Pt2Co4NiIr3Al10 (Cm, monoclinic) by MACE-MPA-0 (machine-learned potential) → ΔHf -0.76 eV atom⁻¹
Hg4TeSO8 (P2) by DFT (LDA) (remark: doubtful: it includes the strain energy of another functional's geometry) → ΔHf -0.99 eV atom⁻¹
Ta2Si (ditantalum silicide) (I4/mcm, tetragonal), Li_Si, substitution level 1/8 by PET-OMat-S (machine-learned potential) → substitution energy 2.59 eV
Mg3Cd2HgS6 (Cm, monoclinic), Au_Cd (site 2 of 2), substitution level 1/6 by r²SCAN+D4 (remark: doubtful: it includes the strain energy of another functional's geometry) → substitution energy 2.81 eV
Ca2LaIr (Pnma, orthorhombic), (0 1 0) facet, d_slab = 4.8 Å by DFT (r2SCAN) → electronic density of states near the Fermi level (within about 0.2 eV) 0.590 states/eV per atom
Ti5Ta2Pd (Fmm2, orthorhombic), neutral O_i, 32-atom simulation cell by r²SCAN+D3(BJ) → electronic density of states near the Fermi level (within about 0.4 eV) 1.147 states/eV per atom
In2Ga3P4Sb (P1), neutral P vacancy (site 2 of 4), 30-atom cell, from the pure elements by BEEF-vdW (remark: doubtful: it includes the strain energy of another functional's geometry) → formation energy 2.41 eV
TiNbSi4 (F222, orthorhombic) by DFT (PBEsol) → a 4.781 Å, lattice constant b 8.254 Å, c-axis lattice parameter 8.569 Å, crystallographic density Dx 4.971 g/cm3, average nearest-neighbor distance 2.533 Å, smallest interatomic separation 2.516 Å
Ca6AuZn5 (Cmmm, orthorhombic), (1 0 0) facet, d_slab = 7.7 Å by DFT (PBEsol) → E_surf 0.79 J/m2
Ti3Mo3Al2 (R32) by DFT (PBEsol) → electronic density of states near the Fermi level (within about 0.2 eV) 1.177 states/eV per atom, Voigt–Reuss–Hill shear modulus 60.33 GPa, Young's modulus E in the Hill approximation 161.9 GPa, elastic stiffness coefficient c11 247.8 GPa, elastic stiffness coefficient c12 133.6 GPa, elastic stiffness coefficient c13 127.5 GPa
LaCuO3 (P21/c) by r²SCAN+D4 → ΔHf -2.16 eV atom⁻¹
Y6BS5 (C2/m) by SG4 → electronic density of states near the Fermi level (within about 0.4 eV) 0.340 states/eV per atom
L12 FePd3 (Pm-3m) by MGGAC (remark: doubtful: the average over energy may be far from the value at the Fermi level itself, and can even change the other way) → electronic density of states near the Fermi level (within about 0.4 eV) 0.709 states/eV per atom, spin polarization near EF -49.81 %
MgIr2Zn6 (R-3m), (11-20) surface, 3.6 Å film by PET-OMat-S (machine-learned potential) → E_surf 1.02 J/m2
TaNb2Al (P4/mmm), (110) surface, 7.2 Å film by DFT (r2SCAN) → E_surf 2.33 J/m2
Ti2RuNi2Al5 (P4/mmm, tetragonal), (1 0 1) facet, d_slab = 11.4 Å by DFT (PBEsol) → workfunction 3.96 eV
B5SbAs4 (R3m, rhombohedral), (11-20) facet, d_slab = 6.9 Å by vdW-DF-C09 → calculated band gap Eg 0.49 eV
MnRh2Ga (Fm-3m, cubic), Cu_Mn, substitution level 1/8 by DFT (r2SCAN) → a 6.012 Å, mean distance between the dopant and its 8 nearest neighbours 2.580 Å, relative change in mean atomic volume -0.428 %
Ca2Rh (I4/mcm, tetragonal), (1 0 1) facet, d_slab = 11.5 Å by optB86b-vdW → electronic density of states near the Fermi level (within about 0.2 eV) 0.633 states/eV per atom
RhCo8S8 (I4/mmm), N substituting for S (5-fold site), 1 in 16 by HISS (remark: doubtful: the cell isn't fully relaxed) → electronic density of states near the Fermi level (within about 0.4 eV) 0.110 states/eV per atom
B2 IrAl, Rh_Ir, substitution level 1/16 by r²SCAN+SOC → electronic density of states near the Fermi level (within about 0.4 eV) 0.309 states/eV per atom
Sr2PtPd3Ga4 (P-4m2) by hybrid DFT (HSE06) → electronic density of states near the Fermi level (within about 0.4 eV) 0.414 states/eV per atom
NiIn2 (Fddd, orthorhombic), (0 1 0) facet, d_slab = 4.7 Å by DFT (PBEsol) → calculated band gap Eg 0.00 eV
BaAu3TlIn2 (Pm, monoclinic) by DFT (r2SCAN) → electronic density of states near the Fermi level (within about 0.4 eV) 0.371 states/eV per atom, mixing enthalpy with respect to Pmmn BaAu3In3 and Pmmn BaAu3Tl3 2.135 meV/atom, Poisson's ratio νH in the Hill approximation 0.340, polycrystalline P-wave velocity 2.855 km s⁻¹, transverse acoustic velocity vT in polycrystalline form 1.405 km s⁻¹, Debye temperature derived from elastic moduli 160.7 K